Computed values

NbBi [P4/nmm] was studied in r²SCAN, where its magnetic moment equals 0.00 μ_B/atom.